Simulation summary

1. CsK3Li2Sb2 (Pm): PBEsol+D3 (remark: doubtful: it includes the strain energy of another functional's geometry) energy of formation -0.53 eV/atom
2. Na4H8InBO8Cl2 (P-4m2, tetragonal): PBEsol+D3(BJ) (remark: doubtful: it includes the strain energy of another functional's geometry) energy of formation -1.55 eV/atom
3. Cr2Rh3 (I4/mmm): DFT-PBEsol energy of formation -0.08 eV/atom
4. Ag2CdSnS3Se (Cm): PBEsol+D3(BJ) (remark: doubtful: it includes the strain energy of another functional's geometry) energy of formation -0.32 eV/atom
5. TiCoAl (I4mm): DFT-PBEsol energy of formation -0.46 eV/atom
6. ordered MoS0.5SeTe0.5 (Cm, monoclinic): rVV10 energy of formation -0.57 eV/atom
7. CdMn2Br6 (C2/m, monoclinic): TM (remark: doubtful: it includes the strain energy of another functional's geometry) energy of formation -1.03 eV/atom
8. HfZrCN (P3m1, trigonal): DFT-r2SCAN energy of formation -1.39 eV/atom
9. MgVRu2 (P4/mmm, tetragonal): DFT-PBEsol energy of formation -0.18 eV/atom
10. Pd3PtGe2 (C2/c, monoclinic): DFT-PBEsol (remark: doubtful: it relaxed to a cell whose proportions differ from the given one's by over 8%) energy of formation -0.50 eV/atom
11. TaW5Mo6 (Immm): DFT-r2SCAN energy of formation -0.06 eV/atom
12. LiAg3Pb4Te4F4 (I-42m, tetragonal): PET-MAD-S 1.6 (machine-learned potential) energy of formation -1.21 eV/atom